Calculations on tetragonal Fe₂Pt₂Co₃ [#139] (under biaxial strain of +3% in the (100) plane, other dimensions fixed) with PBE yield a net moment of 1.66 μB per atom. With PBEsol, we obtain for spinel zinc gallate [#227] (ε_[111] = +2%, uniaxial) a theoretical smallest direct gap of 2.568 eV. With rVV10, we obtain for monoclinic CdNiCl₄ [#12] (ε_[010] = -1.2%, uniaxial) a lowest optical phonon at the zone centre (negative if imaginary) of 73.72 cm⁻¹. With PBEsol, we obtain for orthorhombic Ba₂Fe₄P₃Br₃ [#38] a net moment of 0.87 μB per atom.